Ag2AlBS4 (I-4) | r2SCAN | bulk modulus: 83 GPa
α-AlBaCaF$_7$ | HSE06 | computed least direct gap: 9.50 eV
Cu$_2$GeS$_3$TeZn (Cm, No. 8) | HSE06 | computed least direct gap: 1.13 eV
wurtzite cadmium sulphide | DD-RSH-CAM with spin-orbit coupling | computed band gap: 2.79 eV; vs lab value: band gap 2.42 eV (wurtzite, at Γ)